Simulation summary

formula  symmetry  system  functional  remark  result
Ga12Mg  Im-3, No. 204  neutral antisite Ga on the Mg sublattice, 52-atom supercell  GGA-PBEsol  -  density of states N(E) averaged over approximately EF ± 0.4 eV 0.405 states/eV per atom
Ga2CoMg(010)  P2_1/c, No. 14  10.7 Å thick film  r²SCAN  -  workfunction 4.61 eV
RuNb2(10-10)  P-3m1, No. 164  7.8 Å thick film  AM05  doubtful: it includes the strain energy of another functional's geometry  surface formation energy 2.97 J/m²
CuBC4N4  P-43m  Zn substituting for N, 1 in 16  PET-OMat-S (machine-learned potential)  -  substitutional energy 5.14 eV